Calculations on tetragonal TaAl3 (tantalum trialuminide) in I4/mmm with DFT-r2SCAN yield a plasma frequency of 4.24 eV, an RMS Fermi velocity of 5.42 ×10⁵ m/s, a ρ0 × λ of 16.0 ×10⁻¹⁶ Ω m², a minimum unscreened plasma frequency of 3.23 eV, a maximum plasma frequency of 4.67 eV and a ρ0λ along the best axis of 13.4 ×10⁻¹⁶ Ω m².
Calculations on rhombohedral K4La3NpTe8 in R-3m with r2SCAN+rVV10 yield an E_above_hull of 0.0 meV/atom, a cohesive energy (E_coh) of 4.25 eV atom⁻¹, a density of 5.00 g/cm3 and a spin-orbit-corrected formation energy per atom of -1.646 eV atom⁻¹.
Calculations on monoclinic KScP2O7 (potassium scandium diphosphate) in P21/c with DFT-HSE06 yield a computed minimum vertical gap between the valence and conduction bands of 7.13 eV and a computed band-gap energy (incl. SOC) of 7.11 eV.
With DFT-r2SCAN, we obtain for tetragonal SrIrPdSi2 in I-4m2 a CIE L* of 74, an a* value of 4, a b* of 13 and a chroma in the CIE L*a*b* colour space of 13.
With r2SCAN+rVV10, we obtain for triclinic C10H8Cl2N2O3S2Sb2 in P-1 a computed minimum vertical gap between the valence and conduction bands of 3.01 eV and a computed band-gap energy (incl. SOC) of 2.97 eV.
With DFT-r2SCAN, we obtain for orthorhombic TbAsSe in Pnma a terbium 5d occupation number per atom of 2.0, an arsenic 4s occupation number per atom of 1.7, an EF-referenced center of mass of the occupied As 4s partial DOS of -10.80 eV, an arsenic 4p occupation number per atom of 3.4, a selenium 4p occupation number per atom of 4.6 and an EF-referenced center of mass of the occupied Se 4p partial DOS of -2.71 eV.
With r2SCAN+rVV10, we obtain for orthorhombic La2AuTe in Cmcm a density of states at the Fermi level of 0.76 per eV per atom.
Calculations on β-tellurium dioxide with r2SCAN+rVV10 shifted to the HSE06 gap yield a direct absorption onset at α = 1 μm⁻¹ of 4.37 eV, a computed absorption onset relative to the band gap of 0.57 eV, a direct absorption onset at α = 10 μm⁻¹ of 4.80 eV, a direct absorption coefficient at 589 nm of 0.00 per μm and a theoretical maximum power conversion efficiency of a 0.5 μm thick solar cell from direct absorption of 0.0 %.
With r2SCAN+rVV10, we obtain for K6CdBr8 in Fm-3m a VB1–VB2 splitting of 0.00 eV.
Calculations on tetragonal Ta2S in P4/nmm with r2SCAN+rVV10 yield a tantalum 5d occupation number per atom of 4.0, an EF-referenced center of mass of the occupied Ta 5d partial DOS of -2.85 eV, a sulfur 3p occupation number per atom of 4.4 and an EF-referenced center of mass of the occupied S 3p partial DOS of -5.88 eV.
Calculations on orthorhombic Gd3Ni2Rh2Si4 in Immm with DFT-r2SCAN yield a minimum Ni–Si interatomic distance of 2.29 Å, a minimum Rh–Si interatomic distance of 2.39 Å, a minimum Gd–Si interatomic distance of 2.97 Å and a minimum Gd–Ni interatomic distance of 3.05 Å.
With DFT-r2SCAN, we obtain for trigonal RhIr2Si2 in P-3m1 an unscreened Drude plasma energy of 6.17 eV, a minimum principal-axis bare plasma energy ħω_p,min of 5.51 eV, an energy of the lowest-lying plasmon of 22.07 eV, a solar-weighted absorptance of an optically thick sample of 43 %, a luminous transmittance T_lum for a 10 nm thin film of 27 % and an energy width ΔE of the hyperbolic window of 0.00 eV.